{"formula": "amorphous In-Zn oxide (In:Zn = 2:1)", "case": "O atom (bonded to 4 In; 2.93 Å from the defect) at an O vacancy (charge 0; the missing O was bonded to 3 In and 1 Zn; nearest metals In at 2.0 Å, In at 2.1 Å, In at 2.5 Å, Zn at 2.8 Å and In at 3.0 Å)", "xc": "LAK on r²SCAN geometries", "remark": "such values missed their lab check; a learned potential made the glass; it may ionize in a larger cell", "oxygen-17 quadrupolar coupling C_Q [MHz]": 1.56}
{"formula": "bare InAs(110) surface", "case": "reaction ZnEt2 → ZnEt* + Et* (dissociative adsorption), surface cell area 1.57 nm²", "xc": "transition-state theory on rev-vdW-DF2//r²SCAN+rVV10", "remark": "r2SCAN+rVV10 missed its lab check on barriers", "log10 of the rate constant in s⁻¹ from the adsorbed state at 100 °C": 7.3, "log10 of the rate constant in s⁻¹ from the adsorbed state at 200 °C": 8.3, "log10 of the rate constant in s⁻¹ from the adsorbed state at 300 °C": 9.0, "log10 of the rate constant in s⁻¹ from the adsorbed state at 400 °C": 9.5}
{"formula": "gas-phase reaction Si(CH3)2(N(CH3)2)2 + Si(NH2)(OSiH3)3 → Si(CH3)2(NH2)(N(CH3)2) + Si(OSiH3)3(N(CH3)2)", "case": "second reactant: a molecular model of an amino group on oxide; surface modeled: silicon oxynitride", "xc": "transition-state theory with Eckart tunneling on ωB97M-V//ωB97X-D3(BJ)", "remark": "not checked against measurements; part of the path wasn't followed, so the barrier may be higher", "log10 of the fraction of collisions leading to reaction at 100 °C (high-pressure limit)": -24.1, "log10 of the fraction of collisions leading to reaction at 200 °C (high-pressure limit)": -21.2, "log10 of the fraction of collisions leading to reaction at 300 °C (high-pressure limit)": -19.3, "log10 of the fraction of collisions leading to reaction at 400 °C (high-pressure limit)": -17.9}
{"formula": "the aqueous cleavage of the Si-C bond of Si(OH)3-CH2SiH3 (a cluster model of SiC or SiCO) by HF", "case": "6 further explicit waters, etchant at 1 mol/L, dissociative path", "xc": "LC-ωPBE-D3(BJ)/SMD//B3LYP-D4", "remark": "this method missed its lab check", "Gibbs free energy of the reactant complex relative to the separated reactants at 25 °C [kJ mol⁻¹]": 18.6, "G_rel of the first TS (H transfer) at 25 °C, referenced to the free reactants [kJ mol⁻¹]": 155.0, "ΔG for forming the first intermediate from the separated reactants at 25 °C, prior to bond cleavage [kJ mol⁻¹]": 148.1, "G_rel of TS2 (Si–C scission + 2 H transfers, 25 °C, zero at isolated reactants) [kJ mol⁻¹]": 165.5, "free energy of INT2 (bond broken, no replacement group bound) with respect to the isolated reactants at 25 °C [kJ mol⁻¹]": 136.1, "free energy of the product complex with respect to the isolated reactants at 25 °C [kJ mol⁻¹]": -66.6}